At the r2SCAN on r2SCAN+rVV10 geometries level, a surface Mo atom (bonded to O and 10 Mo, and to I of the adsorbate; 1.1 Å below the adsorbate-free surface's top heavy atom; one of 4 alike) beside reacted SiH2I2 (split into SiH2 (on O) and 2 × I (on Mo)) on half-monolayer (2×1) phase of O in triply coordinated sites on Mo(110) (0.89 nm⁻² coverage) (remark: other products may be lower) shows a net Bader charge of the molybdenum atom in the ground state of 0.45 e, a q_Bader(Mo) with the core hole (hole charge included) of 0.00 e and an initial-state ΔBE(Mo 3d5/2) range across like atoms (max − min) of 0.07 eV.